Simulation summary

## LiNb2O4Br3 in Cmm2
r²SCAN+rVV10 results
enthalpy of formation: -2.22 eV per atom

## CuSiPS in Pca21
r2SCAN results
enthalpy of formation: -0.43 eV per atom